| Crystal | Method | Remark | Activation energy relative to the separately adsorbed reactants [eV] |
|---|---|---|---|
| *CH3N(CH2)NH2 + *O → *CH3N(CH)NH2 + *OH on Ru(0001) | r2SCAN+rVV10//rev-vdW-DF2 | the same calculation in rev-vdW-DF2 missed its lab check | 1.65 |
| *MoO2(CH3)Br + *H → *MoO2Br + *CH4 on Mo(321) | rev-vdW-DF2 | this method missed its lab check; only an estimate, as no saddle converged | 1.35 |